Computed values

Q: What does PBEsol, from the optical spectrum give for BaPt2 [Fd-3m] (wavelength: 633, thickness: 10)?
A: The plasma energy of the free electrons is 3.73 eV.

Task: estimate the r2SCAN, from the optical spectrum result for Chevrel-phase Mo₆S₈Y [No. 148].
Answer: plasma energy of the free electrons 1.48 eV

Task: estimate the r2SCAN, from the optical spectrum result for tetragonal CuHfPSi [No. 129] (wavelength: 633, thickness: 10).
Answer: plasma energy of the free electrons 3.48 eV

Task: estimate the r2SCAN, from the optical spectrum result for PtBe [P213].
Answer: plasma energy of the free electrons 4.42 eV